Computed values

Calculations on HfZr2Ni4Ge2Si2 [Immm] with DFT-r2SCAN yield an average nearest-neighbor distance around Hf (CN = 6) of 2.720 Å. Calculations on Hf3TiS2Se4Te2 [Cm] with r2SCAN+D3(BJ) yield an average nearest-neighbor distance around Hf (CN = 6) of 2.683 Å and an average nearest-neighbor distance around Ti (CN = 6) of 2.584 Å. Calculations on Hf2Zr3BN4 [C2/m] with DFT-r2SCAN yield an average nearest-neighbor distance around Hf (CN = 6) of 2.288 Å and an average nearest-neighbor distance around Zr (CN = 6) of 2.324 Å. Calculations on NaHf3O6 [Cm] with DFT-r2SCAN yield an average nearest-neighbor distance around Hf (CN = 6) of 2.115 Å. Calculations on Hf2TiS4Se2 [Cm] with HSE06+D3 yield an average nearest-neighbor distance around Hf (CN = 6) of 2.573 Å. Calculations on HfGeO4 [P21/c] with DFT-r2SCAN yield an average nearest-neighbor distance around Hf (CN = 6) of 2.067 Å. With DFT-r2SCAN, we obtain for HfTi2N3 [C2/m] an average nearest-neighbor distance around Hf (CN = 6) of 2.187 Å. With DFT-r2SCAN, we obtain for HfZr3P3O [Immm] an average nearest-neighbor distance around Hf (CN = 6) of 2.559 Å. Calculations on HfMo3S4Te2Se2 [Cm] with DFT-r2SCAN yield an average nearest-neighbor distance around Hf (CN = 6) of 2.623 Å and an average nearest-neighbor distance around Mo (CN = 6) of 2.551 Å. With DFT-r2SCAN, we obtain for Sc3Hf2Ti3N8 [C2/m] an average nearest-neighbor distance around Hf (CN = 6) of 2.193 Å and an average nearest-neighbor distance around Ti (CN = 6) of 2.195 Å. Calculations on Sc6Hf3TiN8 [Cm] with DFT-r2SCAN yield an average nearest-neighbor distance around Hf (CN = 6) of 2.240 Å and an average nearest-neighbor distance around Ti (CN = 6) of 2.211 Å. Calculations on Hf3Nb3B4 [Amm2] with DFT-r2SCAN yield an average nearest-neighbor distance around Hf (CN = 6) of 2.541 Å. With DFT-r2SCAN, we obtain for HfZr4BN4 [Cm] an average nearest-neighbor distance around Hf (CN = 6) of 2.293 Å and an average nearest-neighbor distance around Zr (CN = 6) of 2.323 Å. With HSE06+D3, we obtain for HfTiZr2S8 [C2] an average nearest-neighbor distance around Hf (CN = 6) of 2.524 Å and an average nearest-neighbor distance around Ti (CN = 6) of 2.438 Å.